Simulation summary

CsPS$_3$ (Immm) by PET-MAD-S 1.6 (machine-learned potential) -> shear modulus (Hill average) 4.61 GPa, Young's modulus (Hill average) 11.91 GPa, Poisson's ratio (Hill average) 0.291, longitudinal speed of sound in a polycrystal 2.372 km/s, transverse speed of sound in a polycrystal 1.288 km/s, elastic Debye temperature 136.1 K
MoTa$_2$W$_9$ (P$\bar{3}$m1) by PBEsol+DMFT -> theoretical band gap 0.00 eV
Cs$_2$HPbSb (P2$_1$/m), (010) surface, 11.6 Å thick by HISS (remark: doubtful: the gap is so narrow that the bands may be crossed or inverted) -> theoretical band gap 0.08 eV
Co$_3$IrRu$_3$ (P3m1) by DFT (PBEsol) -> bulk modulus 296 GPa
C$_7$Hf$_6$Nb (R$\bar{3}$m) by DFT (r2SCAN) -> lattice constant a 3.263 Å, lattice constant c 55.99 Å
Mg3ZrPt2 (Pmc21), neutral Mg vacancy (next to 8 Mg, 5 Pt and 2 Zr), 24-atom cell by v2-sregTM -> density of states within about 0.4 eV of the Fermi level 0.538 states/eV per atom
Ca2BiSb (R3m), (11-20) surface, 4.9 Å film by r2SCAN+SOC (remark: doubtful: it includes the strain energy of another functional's geometry) -> surface energy 0.66 J/m2
Ag$_2$CrO$_2$ (P$\bar{3}$m1), (10$\bar{1}$0) surface, 5.0 Å thick by DFT (r2SCAN) -> mean distance to the nearest neighbour 2.019 Å, distance between the film's outermost nuclei 4.177 Å, shortest distance between two atoms 1.872 Å
V3Co13 (Amm2), neutral Co vacancy (site 7 of 7), 32-atom cell by DFT (PBEsol) (remark: doubtful) -> density of states within about 0.4 eV of the Fermi level 1.295 states/eV per atom, net spin moment of the cell 20.15 μB, largest spin moment on one atom 1.503 μB
GaPd$_2$SiSr (P4/nmm) by HSE03 -> theoretical band gap 0.00 eV
Cd4HgO5 (I4/m), (001) surface, 9.4 Å film by DFT (r2SCAN) -> mean distance to the nearest neighbour 2.329 Å, distance between the film's outermost nuclei 7.265 Å, shortest distance between two atoms 2.311 Å
KScSe$_2$ (R$\bar{3}$m), (11$\bar{2}$0) surface, 3.9 Å thick by DFT (PBEsol) -> surface energy 0.38 J/m2
AgCu$_2$I$_4$ (P$\bar{4}$2m), neutral copper vacancy, 28-atom supercell by DFT (r2SCAN) -> density of states within about 0.4 eV of the Fermi level 0.883 states/eV per atom
TlGeSbBr6 (P312), (11-20) surface, 14.3 Å film by HISS (remark: doubtful: the cells may differ in a second way, such as a distortion that only some of them made, so their differences needn't come from the stated change) -> theoretical band gap 3.40 eV
Hg$_3$MgTe$_4$ (R3m), (11$\bar{2}$0) surface, 11.5 Å thick by DFT (r2SCAN) -> electron affinity 4.28 eV
Ga$_5$Mg$_2$ (I4/mmm) by optPBE-vdW -> density of states within about 0.4 eV of the Fermi level 0.273 states/eV per atom